At the r²SCAN level, the (100) surface of Hf2CoSn [P21/m] (5.4 Å film) shows a DOS within ~0.2 eV of E_F of 0.712 states/eV per atom. According to r²SCAN+rVV10, the (001) surface of ZrCo4Ge6 [I-42m] (8.5 Å film) has a DOS within ~0.2 eV of E_F of 0.497 states/eV per atom.